Compound	Space group	Method	Result
Al2 La1 Y1	Fm-3m	r2SCAN	elastic constant C11 78.3 GPa; elastic constant C12 47.1 GPa; elastic constant C44 62.8 GPa
Cr1 Np1 Se4	P2/m	r2SCAN+rVV10	effective mass of electrons in the layer plane 1.8 m_e; electron DOS effective mass 3.8 m_e; conduction-band effective DOS at room temperature 1.9e+20 cm^-3; spacing of the two lowest conduction bands in the spin channel of the CBM 0.10 eV; hole effective mass 3.8 m_e; hole eff. mass (in-plane) 2.5 m_e